rhombohedral Al₄Ga₃P₆As [R3m, no. 160] by r2SCAN meta-GGA → mean electron mass 0.35 electron masses
rhombohedral MgCaSbI [R3̄m, no. 166] by DFT-LDA → mean electron mass 0.34 electron masses
trigonal Zn₄Mg₂Se₅Te [P3, no. 143] by GGA-PBEsol → mean electron mass 0.12 electron masses
rhombohedral AuCa₂P [R3m, no. 160] by MS2 → mean electron mass 0.45 electron masses
orthorhombic Zn₃CdSeTe₃ [Amm2, no. 38] by HSE03 → mean electron mass 0.12 electron masses
Ca3Sb2S4Te2 [R-3m] by SCAN+rVV10 → mean electron mass 0.23 electron masses
rhombohedral BiAlMg₂O₆ [R3, no. 146] by DFT-LDA → mean electron mass 0.40 electron masses
rhombohedral SbTlF₆ [R3̄, no. 148] by GGA-PBEsol (remark: doubtful) → mean electron mass 0.90 electron masses
Mg2ZrS2O2 [Cm] by optPBE-vdW (remark: doubtful) → mean electron mass 1.61 electron masses
Ga5As4Sb [I-4] by GGA-PBEsol (remark: doubtful: the gap is so narrow that the bands may be inverted) → mean electron mass 0.02 electron masses
trigonal Al₃PAsSb [P3m1, no. 156] by r2SCAN meta-GGA → mean electron mass 0.34 electron masses
cubic TiNa₃KS₄ [P4̄3m, no. 215] by GGA-PBEsol (remark: doubtful) → mean electron mass 2.25 electron masses